First-principles data

compound	system	functional	remark	isotropic ⁷⁵As hyperfine coupling a [MHz]	axial ⁷⁵As hyperfine coupling b (A∥ = a + 2b) [MHz]
zinc blende GaAs	B-Ga pair (B_Ga–Ga_As), charge -1, spin 1/2, about Cs symmetry, nucleus: As with 4 Ga at 2.45 to 2.46 Å, 4.1 Å from the atom with the most spin, mean of 2 alike	PBEsol on HSE06 geometries	the isotropic part lacks core polarization; in a test radical the isotropic part was over 25% off the all-electron value	13.5	6.68